[HSE06] (100)-oriented TaMg2N3 surface (space group Cmc21), Mg termination above N, from the bulk band edges: IP = 5.45 eV
[r2SCAN+rVV10] (100)-oriented luzonite-type GaIn3As4 surface (space group P-43m), half a layer of In termination above 2 As, from the bulk band edges: IP = 4.69 eV
[r2SCAN] (01-12)-oriented Zn2SeS surface (space group P3m1), half a layer of Zn termination above Se, from the bulk band edges: IP = 6.07 eV
[HSE06] Al2WO6 (space group P42/mnm), (110) surface, ending in O (out of 3 O) over 2 O (out of 3 O) and Al4W2O6, from the bulk band edges: IP = 8.78 eV
[r2SCAN] (100)-oriented Ru2SeS3 surface (space group P21), SeS termination above 2 Ru, from the bulk band edges: IP = 5.31 eV
[HSE06] (010)-oriented Ba3ScCO3F7 surface (space group Cmcm), half a layer of F termination above C, from the bulk band edges: IP = 8.91 eV
[HSE06] (110)-oriented BBN surface (space group I4/mmm), half a layer of O termination above BaBi2Nb2O3, from the bulk band edges: IP = 7.19 eV
[HSE06] (001)-oriented Ga2CuAsTe2 surface (space group I-4m2), half a layer of Cu termination above Te, from the bulk band edges: IP = 4.78 eV
[HSE06] (10-14)-oriented ilmenite cadmium metastannate surface (space group R-3), O termination above 2 O, from the bulk band edges: IP = 8.19 eV
[HSE06] Li2AgSb (space group F-43m), (331) surface, ending in half a plane of Li over Ag, from the bulk band edges: IP = 3.51 eV
[r2SCAN] Mg2Ti3O8 (space group C2/m), (110) surface, ending in O over O and MgTi, from the bulk band edges: IP = 7.19 eV
[HSE06] hibonite (CA6), (10-12) slab, half a layer of Al termination above AlO, from the bulk band edges: IP = 7.08 eV
[HSE06] (110)-oriented BiAl2As surface (space group I-42d), Al termination above BiAs, from the bulk band edges: IP = 5.04 eV
[r2SCAN] (001)-oriented scandium orthovanadate surface (space group Cmcm), half a layer of Sc termination above O, from the bulk band edges: IP = 6.93 eV
[r2SCAN+U] MgCoP4O12 (space group C2/c), (001) surface, ending in 2 O over O, from the bulk band edges: IP = 8.73 eV
[r2SCAN+rVV10] (0001)-oriented GeAs4Te7 surface (space group P-3m1), Te termination above As, Te and As, from the bulk band edges: IP = 4.73 eV
[HSE06] (11-20)-oriented Sr6CaZrB6O18 surface (space group R-3), O termination above half a layer of Sr and Sr, from the bulk band edges: IP = 5.25 eV
[r2SCAN+U] (10-14)-oriented NiZnO2 surface (space group R-3m), NiZnO2 termination above NiZnO2, from the bulk band edges: IP = 5.08 eV
[r2SCAN] (110)-oriented half-Heusler BiNiSc surface, BiNiSc termination above BiNiSc, from the bulk band edges: IP = 3.82 eV
[HSE06] (001)-oriented Bi3AsTe3 surface (space group P21/m), BiAsTe termination above Bi, from the bulk band edges: IP = 4.89 eV
[r2SCAN+rVV10] (001)-oriented MnSrBaSe3 surface (space group Pnma), Mn termination above Se, from the bulk band edges: IP = 5.01 eV
[HSE06] (11-1)-oriented monoclinic silver rhodanide surface, S termination above AgC, from the bulk band edges: IP = 6.24 eV
[r2SCAN] TaRuSb (space group F-43m), (110) surface, ending in TaRuSb over TaRuSb, from the bulk band edges: IP = 4.49 eV
[r2SCAN+U] SrFe3O(PO4)3 (space group P21/m), (100) surface, ending in O over 2 O, from the bulk band edges: IP = 7.65 eV